Simulation summary

formula	symmetry	theory	remark	result
Gd(NO3)(OH)2	#4	r2SCAN+rVV10 and HSE06	-	electronic dielectric constant 2.95; ε_ionic 4.66; RI 1.72; n_max − n_min 0.124; below-bandgap Fresnel reflectance 0.070; electronic polarizability 8.28 Å³ per formula unit
anti-CdCl2-type cesium oxide	-	r2SCAN and r2SCAN+rVV10	-	electronic dielectric constant 4.10; ε_ionic 6.73; RI 2.03; n_max − n_min 0.083; below-bandgap Fresnel reflectance 0.115; electronic polarizability 11.6 Å³ per formula unit
columbite-type magnesium niobate	-	HSE06	-	electronic dielectric constant 4.31; RI 2.08; n_max − n_min 0.172; below-bandgap Fresnel reflectance 0.122; electronic polarizability 12.8 Å³ per formula unit
BaSr3Bi2O	#107	r2SCAN and r2SCAN+rVV10	-	electronic dielectric constant 8.24; ε_ionic 9.43; RI 2.87; n_max − n_min 0.131; below-bandgap Fresnel reflectance 0.234; electronic polarizability 38.5 Å³ per formula unit
Mg7Si8O22(O2)	#12	HSE06	-	electronic dielectric constant 2.48; RI 1.58; n_max − n_min 0.021; below-bandgap Fresnel reflectance 0.050; electronic polarizability 35.6 Å³ per formula unit
Ba2SrRhO6	Fm-3m	r2SCAN and HSE06	has imaginary modes	electronic dielectric constant 5.38; RI 2.32; n_max − n_min 0.000; below-bandgap Fresnel reflectance 0.158; electronic polarizability 22.1 Å³ per formula unit; highest polar LO phonon frequency 723 cm-1
Al4SnO7	#31	HSE06	-	electronic dielectric constant 2.96; RI 1.72; n_max − n_min 0.044; below-bandgap Fresnel reflectance 0.070; electronic polarizability 15.3 Å³ per formula unit
GdYO3	Pnma	HSE06	-	electronic dielectric constant 3.94; RI 1.98; n_max − n_min 0.051; below-bandgap Fresnel reflectance 0.109; electronic polarizability 8.62 Å³ per formula unit